DFT results

Crystal  Case  Functional  Remark  G<sub>ads</sub> (harmonic), 10 Pa, 200 °C [eV]  G<sub>ads</sub> (harmonic), 10 Pa, 300 °C [eV]  G<sub>ads</sub> (harmonic), 10 Pa, 400 °C [eV]
surface-bound N<sub>2</sub> on silicon-terminated NbSi<sub>2</sub>(10-12)  -  r²SCAN+rVV10//rev-vdW-DF2  the same calculation in rev-vdW-DF2 missed its lab check on binding energies  0.65  0.87  1.09
SiCl<sub>3</sub>OH on tetragonal WSi<sub>2</sub>(112) with Si termination  -  r²SCAN+rVV10//rev-vdW-DF2  the same calculation in rev-vdW-DF2 missed its lab check on binding energies  0.69  0.94  1.19
AlH2Cp adsorbed on Al/Co-terminated CoAl(110)  -  optB88-vdW//rev-vdW-DF2  the same calculation in rev-vdW-DF2 missed its lab check on binding energies  -2.11  -1.80  -1.50
adsorbed Al(CH<sub>3</sub>)<sub>2</sub>Cl on Mo(110)  -  RPBE//rev-vdW-DF2  the same calculation in rev-vdW-DF2 missed its lab check on binding energies; some starts fell apart, so it may be short-lived  0.60  0.88  1.17
Al(dmap)Cl2 adsorbed on Al-terminated θ-CuAl2(001)  dmap: 1-dimethylamino-2-propoxide  r²SCAN+rVV10//rev-vdW-DF2  the same calculation in rev-vdW-DF2 missed its lab check on binding energies  -0.48  -0.20  0.08
CH<sub>3</sub>NC(CH<sub>3</sub>)NCH<sub>2</sub>* on Al/Sc-terminated Al<sub>3</sub>Sc(111)  -  optB88-vdW//rev-vdW-DF2  the same calculation in rev-vdW-DF2 missed its lab check on binding energies  -1.67  -1.37  -1.08
atomic F surface species on the Si-terminated (10-12) face of TaSi<sub>2</sub>  -  RPBE//rev-vdW-DF2  the same calculation in rev-vdW-DF2 missed its lab check on binding energies  -3.69  -3.49  -3.28
surface-bound N(CH<sub>3</sub>)<sub>3</sub> on aluminum-terminated Al<sub>3</sub>Ti(110)  -  rev-vdW-DF2  this method missed its lab check on binding energies  0.24  0.49  0.73